DFT results

4H-SiC, Mg–Si defect pair (Mg$_{Si}$–Si$_{C}$), kk configuration on the C and Si sublattices, M = 1 μ_B (q = +1) and 0 μ_B (q = 0), metastable structure at q = +1; hybrid DFT (HSE06) (remark: one charge is never the lowest (negative U); such values missed their lab check); energy released on relaxing charge state +1 from the equilibrium geometry of charge state 0 to its own: 0.26 eV; dimensionless Huang–Rhys coupling constant S for the defect relaxing in charge state +1 from its charge 0 geometry: 10; effective phonon frequency ħΩ for charge state +1 in the +1/0 configuration coordinate diagram: 18 meV; energy released on relaxing charge state 0 from the equilibrium geometry of charge state +1 to its own: 0.51 eV; dimensionless Huang–Rhys coupling constant S for the defect relaxing in charge state 0 from its charge +1 geometry: 16; effective phonon frequency ħΩ for charge state 0 in the +1/0 configuration coordinate diagram: 27 meV
monoclinic HfO2 (P21/c), Ba on Hf's site next to a vacancy of O, on the O site with 3 Hf neighbours at a mean 2.08 Å, net spin 0 μB at charge -2 and 1 μB at charge -3; DFT (r2SCAN) (remark: a lower electronic state was found; one charge would lose its carrier to a band; from an extrapolated curve; such values missed their lab check); energy released on relaxing charge state -3 from the equilibrium geometry of charge state -2 to its own: 0.67 eV; dimensionless Huang–Rhys coupling constant S for the defect relaxing in charge state -3 from its charge -2 geometry: 17
sapphire (Al$_{2}$O$_{3}$), Ga–vacancy defect pair (Ga$_{Al}$–V$_{O}$), net magnetization 1 μB (q = +1), 0 μB (q = 0); DFT (r2SCAN) (remark: one charge is never the lowest (negative U); such values missed their lab check); energy released on relaxing charge state +1 from the equilibrium geometry of charge state 0 to its own: 1.70 eV; dimensionless Huang–Rhys coupling constant S for the defect relaxing in charge state +1 from its charge 0 geometry: 49; effective phonon frequency ħΩ for charge state +1 in the +1/0 configuration coordinate diagram: 29 meV; energy released on relaxing charge state 0 from the equilibrium geometry of charge state +1 to its own: 1.80 eV; dimensionless Huang–Rhys coupling constant S for the defect relaxing in charge state 0 from its charge +1 geometry: 53; effective phonon frequency ħΩ for charge state 0 in the +1/0 configuration coordinate diagram: 29 meV
ordered Hf$_{0.5}$Zr$_{0.5}$O$_{2}$ (Pc), Hf vacancy (V$_{Hf}$), net magnetization 1 μB (q = -3), 0 μB (q = -4); DFT (r2SCAN) (remark: one charge is never the lowest (negative U); such values missed their lab check); energy released on relaxing charge state -3 from the equilibrium geometry of charge state -4 to its own: 0.79 eV; dimensionless Huang–Rhys coupling constant S for the defect relaxing in charge state -3 from its charge -4 geometry: 21; effective phonon frequency ħΩ for charge state -3 in the -3/-4 configuration coordinate diagram: 29 meV; energy released on relaxing charge state -4 from the equilibrium geometry of charge state -3 to its own: 1.56 eV; dimensionless Huang–Rhys coupling constant S for the defect relaxing in charge state -4 from its charge -3 geometry: 43; effective phonon frequency ħΩ for charge state -4 in the -3/-4 configuration coordinate diagram: 32 meV
diamond cubic Si, Bi–Se defect pair (Bi$_{Si}$–Se$_{Si}$), net magnetization 0 μB (q = +1), 1 μB (q = 0); DFT (r2SCAN) (remark: it has rearranged away from the named sites; such values missed their lab check); energy released on relaxing charge state +1 from the equilibrium geometry of charge state 0 to its own: 0.04 eV; dimensionless Huang–Rhys coupling constant S for the defect relaxing in charge state +1 from its charge 0 geometry: 1.9; effective phonon frequency ħΩ for charge state +1 in the +1/0 configuration coordinate diagram: 22 meV; energy released on relaxing charge state 0 from the equilibrium geometry of charge state +1 to its own: 0.04 eV; dimensionless Huang–Rhys coupling constant S for the defect relaxing in charge state 0 from its charge +1 geometry: 1.8; effective phonon frequency ħΩ for charge state 0 in the +1/0 configuration coordinate diagram: 21 meV
wurtzite AlN (P6$_{3}$mc), P on the Al site (P$_{Al}$), net magnetization 1 μB (q = -1), 0 μB (q = -2); DFT (r2SCAN) (remark: one charge is never the lowest (negative U); such values missed their lab check); energy released on relaxing charge state -1 from the equilibrium geometry of charge state -2 to its own: 0.86 eV; dimensionless Huang–Rhys coupling constant S for the defect relaxing in charge state -1 from its charge -2 geometry: 15; effective phonon frequency ħΩ for charge state -1 in the -1/-2 configuration coordinate diagram: 51 meV; energy released on relaxing charge state -2 from the equilibrium geometry of charge state -1 to its own: 0.94 eV; dimensionless Huang–Rhys coupling constant S for the defect relaxing in charge state -2 from its charge -1 geometry: 16; effective phonon frequency ħΩ for charge state -2 in the -1/-2 configuration coordinate diagram: 52 meV